Simulation summary

SrPdCuSn₂ (I4̄m2, #119); r²SCAN; magnitude of CQ(Pd): 16.3 MHz; frequency of the uppermost Pd NQR line: 4.89 MHz; electric field gradient Vzz at Cu: 0.17 ×10²¹ V/m²; EFG asymmetry parameter η at the Cu site: 0.00; magnitude of CQ(Cu): 0.900 MHz; frequency of the uppermost Cu NQR line: 0.450 MHz
CaTi(PO4)2 (P-3m1); r²SCAN; magnitude of CQ(Ti): 5.33 MHz; frequency of the uppermost Ti NQR line: 1.14 MHz; electric field gradient Vzz at P: -4.05 ×10²¹ V/m²; EFG asymmetry parameter η at the P site: 0.00
CsYbAlSe₃ (Cmcm, #63); r2SCAN+rVV10; magnitude of CQ(Al): 9.52 MHz; frequency of the uppermost Al NQR line: 2.74 MHz
Ba₂ScNpSe₆ (P2₁/c, #14); r2SCAN+rVV10; magnitude of CQ(Sc): 3.07 MHz; frequency of the uppermost Sc NQR line: 0.629 MHz
RbK₂Cu₃P₂ (R3̄m, #166); r²SCAN; magnitude of CQ(K): 1.25 MHz; frequency of the uppermost K NQR line: 0.623 MHz; electric field gradient Vzz at Cu: -9.99 ×10²¹ V/m²; EFG asymmetry parameter η at the Cu site: 0.07; magnitude of CQ(Cu): 53.2 MHz; frequency of the uppermost Cu NQR line: 26.6 MHz
Cs₂CuMnBr₆ (P4/nmm, #129); r2SCAN+U+rVV10; magnitude of CQ(Mn): 45.8 MHz; frequency of the uppermost Mn NQR line: 13.7 MHz
EuPdSbO₆ (P3̄1c, #163); r²SCAN; magnitude of CQ(O): 7.29 MHz; frequency of the uppermost O NQR line: 2.04 MHz
Rb₂PdBr₃Cl (Amm2, #38); r2SCAN+rVV10; magnitude of CQ(Cl): 32.7 MHz; frequency of the uppermost Cl NQR line: 16.4 MHz